{"formula": "P63/mmc Ti3AlC2(0001) on Immm Sr2PdO3(001)", "xc": "r²SCAN+rVV10", "remark": "this method failed a lab check: work of separation", "ideal work of separation [J m⁻²]": 3.50}
{"formula": "Pd3Sn/AlGaSb2(001) metal-semiconductor junction", "xc": "r²SCAN with HSE06 band edges", "remark": "this method failed its lab check", "n-SBH [eV]": 0.57, "p-SBH [eV]": 0.28}
{"formula": "YGa2/GaN(000-1) metal-semiconductor junction", "xc": "r2SCAN", "γ_int [J m⁻²]": 1.07}
{"formula": "amorphous Ti0.9Ga0.1O1.95 on 4H-SiC", "xc": "r²SCAN with hybrid band edges", "remark": "a learned potential made the glass; this method failed a lab check: barrier for electrons", "electron tunneling barrier [eV]": -0.329}
{"formula": "CaSO4(001) [Cmcm]/Bi4Te3(10-11) [R-3m] junction", "xc": "r²SCAN+rVV10", "ideal work of separation [J m⁻²]": 0.27, "minimum distance across the interface d_min [Å]": 2.80, "potential step due to the interface dipole [eV]": 0.01}
{"formula": "Ag3Sn(001) [Pmmn]/PtSi(100) [Pnma] junction", "xc": "r²SCAN+rVV10", "ideal work of separation [J m⁻²]": 1.96, "minimum distance across the interface d_min [Å]": 2.38, "contact potential difference Φ(Ag3Sn) − Φ(PtSi) [eV]": -0.70}
{"formula": "MoSeS on ZrS2", "xc": "r²SCAN+rVV10 with HSE06 band edges", "remark": "this method failed a lab check: barrier for holes", "valence band offset (ZrS2 relative to MoSeS) [eV]": -0.678}
{"formula": "Pb(110) [Fm-3m] on top of Si2N2O(110) [Cmc2_1]", "xc": "r²SCAN+rVV10 with HSE06 band edges", "remark": "this method failed a lab check: a barrier's change between two metals on one substrate", "n-SBH [eV]": 4.22, "p-SBH [eV]": 2.43}
{"formula": "RhSn on 6H-SiC(000-1)", "xc": "r2SCAN", "γ_int [J m⁻²]": 1.29}
{"formula": "CuZn(110) in contact with Sr2TiO4(001)", "xc": "r²SCAN+rVV10", "remark": "this method failed a lab check: a work of adhesion's change between two substrates", "ideal work of separation [J m⁻²]": 0.89, "min(W_sep, 2γ_metal) [J m⁻²]": 0.89, "wetting angle [degrees]": 117}
{"formula": "ErMg(100) [Pm-3m]/MgO(100) [Fm-3m] junction", "xc": "r²SCAN+rVV10", "minimum distance across the interface d_min [Å]": 2.43, "potential step due to the interface dipole [eV]": 1.89}
{"formula": "Pm-3m CoAl(110) on I41/amd Mo2N(100)", "xc": "r²SCAN+rVV10", "ideal work of separation [J m⁻²]": 3.51, "minimum distance across the interface d_min [Å]": 1.97, "contact potential difference Φ(CoAl) − Φ(Mo2N) [eV]": 0.98}
{"formula": "CaTiO3/Sr0.5Pb0.5TiO3 heterojunction, (001) orientation, at the in-plane lattice constant of Sr0.5Pb0.5TiO3", "xc": "a dielectric-dependent hybrid with spin–orbit coupling", "remark": "this method failed a lab check: barrier for electrons", "conduction band offset (Sr0.5Pb0.5TiO3 relative to CaTiO3) [eV]": -0.223}
{"formula": "Ta/GaSb(110) metal-semiconductor junction", "xc": "r2SCAN", "γ_int [J m⁻²]": 0.88}
{"formula": "In on the shared Ge/Si sublattice at the interface of Ti5Si3(0001) with Si0.5Ge0.5(111)", "case": "0.63×10¹⁴ cm⁻²", "xc": "r2SCAN", "remark": "another sort of site lies lower; an idealized interface; this method failed its lab check", "electron Schottky barrier height shift, doped minus undoped [eV]": 0.02}
{"formula": "AuCu/H-terminated diamond(110) metal-semiconductor junction", "xc": "r2SCAN", "γ_int [J m⁻²]": 0.06}